DFT results

MgMn2Fe2(PO4)4 [P1] by r²SCAN+U => manganese 3d occupation number per atom 5.0, manganese 3d band centre (filled states only, valence band top at zero) -3.45 eV, iron 3d occupation number per atom 5.9, iron 3d band centre (filled states only, valence band top at zero) -5.28 eV, phosphorus 3p occupation number per atom 1.0, phosphorus 3p band centre (filled states only, valence band top at zero) -6.78 eV
Zr3PdN [No. 63] by r²SCAN => zirconium 4d occupation number per atom 2.8, centre of gravity of the occupied Zr 4d states with respect to the Fermi energy -2.20 eV, palladium 4d occupation number per atom 9.1, centre of gravity of the occupied Pd 4d states with respect to the Fermi energy -3.82 eV, nitrogen 2p occupation number per atom 4.1, centre of gravity of the occupied N 2p states with respect to the Fermi energy -4.83 eV
CaMg(AsO4)F [No. 15] by r²SCAN => fluorine 2p occupation number per atom 5.8, fluorine 2p band centre (filled states only, valence band top at zero) -3.10 eV
Hf3IrZn2 [No. 164] by r²SCAN => hafnium 5d occupation number per atom 3.3, centre of gravity of the occupied Hf 5d states with respect to the Fermi energy -2.83 eV, iridium 5d occupation number per atom 7.9, centre of gravity of the occupied Ir 5d states with respect to the Fermi energy -3.78 eV, zinc 3d occupation number per atom 9.9, centre of gravity of the occupied Zn 3d states with respect to the Fermi energy -7.97 eV
Pr3Ir4Ge13 [No. 223] by r²SCAN => praseodymium 5d occupation number per atom 2.3, centre of gravity of the occupied Pr 5d states with respect to the Fermi energy -3.53 eV, iridium 5d occupation number per atom 8.0, centre of gravity of the occupied Ir 5d states with respect to the Fermi energy -3.58 eV, germanium 4s occupation number per atom 1.5, centre of gravity of the occupied Ge 4s states with respect to the Fermi energy -8.62 eV
CsAc(TeO3)2 [No. 15] by r²SCAN => cesium 5p occupation number per atom 6.0, cesium 5p band centre (filled states only, valence band top at zero) -6.51 eV, actinium 6d occupation number per atom 1.0, actinium 6d band centre (filled states only, valence band top at zero) -2.75 eV, actinium 5f occupation number per atom 0.4, actinium 5f band centre (filled states only, valence band top at zero) -2.27 eV
Co3Sn2S2 [R-3m] by r²SCAN => sulfur 3p occupation number per atom 4.5, centre of gravity of the occupied S 3p states with respect to the Fermi energy -4.98 eV
Ti2Ni3Si4 [No. 64] by r²SCAN => titanium 3d occupation number per atom 3.1, centre of gravity of the occupied Ti 3d states with respect to the Fermi energy -2.16 eV, nickel 3d occupation number per atom 8.9, centre of gravity of the occupied Ni 3d states with respect to the Fermi energy -2.99 eV, silicon 3p occupation number per atom 3.0, centre of gravity of the occupied Si 3p states with respect to the Fermi energy -4.70 eV
Sc3NbRh4 [No. 123] by r²SCAN => scandium 3d occupation number per atom 1.8, centre of gravity of the occupied Sc 3d states with respect to the Fermi energy -2.74 eV, niobium 4d occupation number per atom 4.1, centre of gravity of the occupied Nb 4d states with respect to the Fermi energy -2.83 eV, rhodium 4d occupation number per atom 8.4, centre of gravity of the occupied Rh 4d states with respect to the Fermi energy -3.04 eV
AgHgPuO5 [No. 15] by r²SCAN => silver 4d occupation number per atom 9.8, silver 4d band centre (filled states only, valence band top at zero) -1.77 eV, mercury 5d occupation number per atom 9.7, mercury 5d band centre (filled states only, valence band top at zero) -5.79 eV, plutonium 6d occupation number per atom 1.7, plutonium 6d band centre (filled states only, valence band top at zero) -4.13 eV
TiAl3-type Pd3In [I4/mmm] by r²SCAN => palladium 4d occupation number per atom 9.4, centre of gravity of the occupied Pd 4d states with respect to the Fermi energy -2.56 eV, indium 5s occupation number per atom 1.1, centre of gravity of the occupied In 5s states with respect to the Fermi energy -6.14 eV, indium 5p occupation number per atom 1.9, centre of gravity of the occupied In 5p states with respect to the Fermi energy -3.58 eV
Ag6BiCl12 [R-3] by r²SCAN+rVV10 => silver 4d occupation number per atom 9.7, centre of gravity of the occupied Ag 4d states with respect to the Fermi energy -2.68 eV, bismuth 6s occupation number per atom 2.0, centre of gravity of the occupied Bi 6s states with respect to the Fermi energy -9.62 eV, bismuth 6p occupation number per atom 1.9, chlorine 3p occupation number per atom 5.5
CaLa5In4 [No. 123] by r²SCAN => lanthanum 5d occupation number per atom 2.3, centre of gravity of the occupied La 5d states with respect to the Fermi energy -1.44 eV, lanthanum 4f occupation number per atom 0.1, centre of gravity of the occupied La 4f states with respect to the Fermi energy -0.85 eV, indium 5s occupation number per atom 1.2, centre of gravity of the occupied In 5s states with respect to the Fermi energy -5.34 eV
La6CoRu [No. 148] by r²SCAN => lanthanum 5d occupation number per atom 2.1, centre of gravity of the occupied La 5d states with respect to the Fermi energy -1.43 eV, lanthanum 4f occupation number per atom 0.1, centre of gravity of the occupied La 4f states with respect to the Fermi energy -1.44 eV, cobalt 3d occupation number per atom 7.9, centre of gravity of the occupied Co 3d states with respect to the Fermi energy -1.77 eV
Pd4AgSn [No. 12] by r²SCAN => tin 5p occupation number per atom 2.5, centre of gravity of the occupied Sn 5p states with respect to the Fermi energy -4.16 eV
La15Mg4Al [No. 123] by r²SCAN => lanthanum 5d occupation number per atom 2.4, centre of gravity of the occupied La 5d states with respect to the Fermi energy -1.01 eV, lanthanum 4f occupation number per atom 0.1, centre of gravity of the occupied La 4f states with respect to the Fermi energy -0.65 eV, aluminum 3p occupation number per atom 2.1, centre of gravity of the occupied Al 3p states with respect to the Fermi energy -1.29 eV
Y4RuBi [No. 15] by r²SCAN => yttrium 4d occupation number per atom 2.0, centre of gravity of the occupied Y 4d states with respect to the Fermi energy -1.71 eV, ruthenium 4d occupation number per atom 7.4, centre of gravity of the occupied Ru 4d states with respect to the Fermi energy -2.21 eV, bismuth 6s occupation number per atom 1.6, centre of gravity of the occupied Bi 6s states with respect to the Fermi energy -11.31 eV
CsK2RuCl8 [No. 10] by r²SCAN+rVV10 => chlorine 3p occupation number per atom 5.4, centre of gravity of the occupied Cl 3p states with respect to the Fermi energy -2.53 eV
LiTl2SnBr6 [No. 14] by r²SCAN+rVV10 => thallium 6s occupation number per atom 2.0, thallium 6s band centre (filled states only, valence band top at zero) -4.37 eV, thallium 6p occupation number per atom 0.8, tin 5s occupation number per atom 1.6, tin 5s band centre (filled states only, valence band top at zero) -6.36 eV, tin 5p occupation number per atom 1.7
TiGaAl [I41/amd] by r²SCAN => aluminum 3p occupation number per atom 2.2, centre of gravity of the occupied Al 3p states with respect to the Fermi energy -3.54 eV
LaSn2Sb [No. 123] by r²SCAN+rVV10 => tin 5p occupation number per atom 2.4, centre of gravity of the occupied Sn 5p states with respect to the Fermi energy -2.84 eV, antimony 5s occupation number per atom 1.6, centre of gravity of the occupied Sb 5s states with respect to the Fermi energy -9.28 eV, antimony 5p occupation number per atom 3.2, centre of gravity of the occupied Sb 5p states with respect to the Fermi energy -2.83 eV
Sc3InAl2 [No. 123] by r²SCAN => scandium 3d occupation number per atom 1.9, centre of gravity of the occupied Sc 3d states with respect to the Fermi energy -1.56 eV, indium 5s occupation number per atom 1.1, centre of gravity of the occupied In 5s states with respect to the Fermi energy -5.96 eV, indium 5p occupation number per atom 2.4, centre of gravity of the occupied In 5p states with respect to the Fermi energy -2.67 eV
C13H11BrO5 [No. 2] by r²SCAN+rVV10 => bromine 4p occupation number per atom 5.0, bromine 4p band centre (filled states only, valence band top at zero) -2.31 eV
MgZrPd2Cu2Al2 [No. 115] by r²SCAN => aluminum 3p occupation number per atom 2.7, centre of gravity of the occupied Al 3p states with respect to the Fermi energy -3.12 eV